DFT results

monoclinic Ti2ZrHfSi2 [Cm] | r²SCAN | volume: 17 Å^3/atom
rhombohedral SnB2TiS6 [R-3], -0.5% biaxial strain in the (0001) plane | TM | volume: 20 Å^3/atom